| crystal | case | theory | remark | atoms-in-molecules (AIM) charge on the Si undergoing attack [e] | leaving C Bader charge [e] | q$_{Bader}$(S of the molecule) [e] | Bader charge on the transferred H atom [e] |
|---|---|---|---|---|---|---|---|
| hydrogenated amorphous silicon carbonitride (SiCN:H) with 39% H (modelled as Si36N22C28H54) | reaction Si-CH3 + H2S → Si-SH + CH4 of one molecule with one Si-CH3 bond, at one 1.87 Å bond picked for a low product, with the attacked Si bonded to 2 N and 2 C, and the leaving C to 3 H and 1 Si at angles of 109°, 110° and 114° to the bond, at the transition state | r²SCAN+rVV10 | the glass is a bond-switching model; other bonds change too | 2.81 | -0.47 | -0.50 | 0.24 |